Calculated properties

formula, system, method, remark, result
contact between the (111) face of face-centered cubic copper and the (103) face of Re2Al in space group C11b, "layers listed bottom to top, 18:5 commensurate supercell, up to 1.5% strain, close-packed directions misaligned by 3° between successive crystals", r2SCAN meta-GGA, an idealized interface, net Bader charge per area of the lower Cu -2.1 e/nm²; net Bader charge per area of the upper Re2Al 2.1 e/nm²
gas-phase dissociative ionization e⁻ + SnMe3(tBu) → SnMe3 + tBu⁺ + 2 e⁻, -, B2GP-PLYP-D3(BJ)//ωB97X-D3(BJ), not checked against measurements, thermochemical threshold energy at 0 K 9.32 eV
amorphous In-Ga-Zn-O (In:Ga:Zn = 1:3:6), "Ga atom (neighbours O at 1.81, 1.81 and 1.89 Å; nearest metal Zn at 2.68 Å; 1.83 Å from the defect) with the most spin in its sphere at an O vacancy (charge +1; the missing O was bonded to 2 Ga and 2 Zn; nearest metals Ga at 1.8 Å, Zn at 2.2 Å, Zn at 2.4 Å, Ga at 3.0 Å and Zn at 3.1 Å)", HSE06 on r2SCAN geometries, not checked against measurements; a learned potential made the glass; it may ionize in a larger cell; this method's Ga and In couplings were 30 to 70% too small in two measured radicals; the isotropic part lacks core polarization; this form is never the stable one in HSE06, isotropic ⁶⁹Ga hyperfine coupling 1820 MHz; principal ⁶⁹Ga hyperfine value (smallest in size) 1747 MHz; principal ⁶⁹Ga hyperfine value (middle in size) 1752 MHz; principal ⁶⁹Ga hyperfine value (largest in size) 1959 MHz
gaseous WF5, name: tungsten pentafluoride, CCSD(T)//ωB97X-D3(BJ), not checked against measurements, vertical ionization energy 9.54 eV; adiabatic ionization energy 9.11 eV; vertical electron affinity 1.67 eV; adiabatic electron affinity 2.39 eV; anion vertical detachment energy 3.21 eV
amorphous In-Ga-Zn-O (In:Ga:Zn = 1:3:2), "O atom (bonded to 3 Ga and 1 Zn at 1.85 to 2.12 Å), sample 3, generated by quenching, no defect introduced", r2SCAN with semicore states, such values missed their lab check; a learned potential made the glass, quadrupole coupling C_Q of ¹⁷O 2.70 MHz
amorphous InGaZnO4 (a-InGaZnO4), "O atom (bonded to 1 In, 2 Ga and 1 Zn; to 1 In and 2 Ga without the defect; 3.10 Å from the defect) at an O vacancy holding one H (charge -1; as H on metal; the missing O was bonded to 1 In and 2 Ga; nearest metals Ga at 1.5 Å, Zn at 1.6 Å, Zn at 2.3 Å, Ga at 2.5 Å and Ga at 3.0 Å)", r2SCAN meta-GGA, "not checked against measurements; a learned potential made the glass; metals trap two of the electrons, and in HSE06 such forms are almost never as stable as charge +1; without the cell's charged background, about 0.2 eV higher per unit of positive charge; with the core hole its sign may differ", initial-state O 1s binding-energy shift (relative to its element's mean in the defect-free film) 0.29 eV; initial-state O 1s binding-energy shift (relative to the same atom without the defect) -0.25 eV
orthorhombic HfO2(100) on amorphous SiO2, Si atom (bonded to 4 O at 1.62 to 1.64 Å; 5.3 Å into the amorphous SiO2 from the interface) in a stack, HSE06 hybrid DFT, one small model of the interface, intrinsic-atomic-orbital (IAO) charge of Si (ground state) 1.84 e
single Mo atom adsorbed on Ta(100), -, GGA-PBEsol, the same calculation in r2SCAN+rVV10 missed its lab check on metal adatoms, adsorption energy from the free atom (negative if bound) -6.859 eV
"substrate-free HfO2 film with a thickness of 8 cation layers, cut parallel to the (011) plane of the polar Pca21 crystal", "polar axis: c, cell area: 37 Å², adsorbed H2O: 3 per face, H⁺ moved from positive to negative face: 1", r2SCAN+rVV10, not checked against measurements, mean cation Bader charge in cation layer 1 (counted from the polarization's positive face) 2.66 e; mean cation Bader charge in cation layer 2 (counted from the polarization's positive face) 2.67 e; mean cation Bader charge in cation layer 3 (counted from the polarization's positive face) 2.66 e; mean cation Bader charge in cation layer 4 (counted from the polarization's positive face) 2.66 e; mean cation Bader charge in cation layer 5 (counted from the polarization's positive face) 2.66 e; mean cation Bader charge in cation layer 6 (counted from the polarization's positive face) 2.66 e
wurtzite AlN with 41.7% Sc on the cation sublattice, "(0001) film, +2% epitaxial strain, one Al28Sc20N48 SQS supercell", r2SCAN+rVV10, not checked against measurements, lattice constant a 3.374 Å; lattice constant c 4.791 Å
"slab model of the tetragonal ZrO2 (101) surface (P42/nmc, free-standing, 5 cation layers)", "indexed with a = 3.6 Å, b = 3.6 Å, c = 5.2 Å, coverage of 6 H2O per 45 Å² on each surface", r2SCAN+rVV10, not checked against measurements, surface stress along the cell's 7.19 Å edge (positive if tensile) -0.73 N/m; surface stress perpendicular to the cell's 7.19 Å edge (positive if tensile) 1.21 N/m; magnitude of the shear surface stress along the cell's 7.19 Å edge 0.22 N/m
the Σ33 (554)[1-10] symmetric tilt grain boundary in bcc Mo, -, RPBE, the same calculation in r2SCAN missed its lab check, grain boundary energy 1.904 J/m²
complex of an O vacancy and 2 substitutional La (replacing 2 neighboring Hf) close to the amorphous HfO2/amorphous In2O3 interface, "0.0 Å deep in a-HfO2, measured from interface 1", HSE06 hybrid DFT, one site in one model; the defect moves or rebonds away from this site; this method missed its lab check, transition level above valence band of amorphous In2O3 (+2/0) 1.18 eV
an isolated pair of neutral Ag and Pt atoms, "lowest electronic state found, relative to the separate atoms", scalar-relativistic PBE0, "not checked against measurements; lacks spin-orbit coupling, which matters here", interaction energy (1.8 Å apart) 6.182 eV; interaction energy (2 Å apart) 0.937 eV; interaction energy (2.2 Å apart) -1.155 eV; interaction energy (2.4 Å apart) -1.889 eV
"Pt(111), with a quarter layer of O in fcc hollows (2×2)", "etch step HF(g) → F (on 1 Pt) + H (on 1 O) (HF splitting its H-F bond, starting over Pt and O), surface area of 1.07 nm² per cell", r2SCAN+rVV10, not checked against measurements; its electronic state is in doubt, adsorption energy before reaction (negative if bound) -0.32 eV; reaction energy (from the separated reactants to the product) -0.16 eV
amorphous hydrogenated carbon (a-C:H) containing 36 at.% hydrogen (C96H54 model), one NO molecule, rev-vdW-DF2 on r2SCAN+rVV10 geometries, "not checked against measurements; the glass is a bond-switching model; the search can miss sites where the gas takes an electron or reacts; in some cells a lower path may be missing, or the barrier is only a lower bound for its path, or the gas reacts beyond the saddle", "barrier to permeation (highest point of the easiest path through the glass, relative to the free gas, median over 5 cells) 1.27 eV; barrier to diffusion (highest point of the easiest path through the glass, relative to the lowest site, median over 5 cells) 1.38 eV"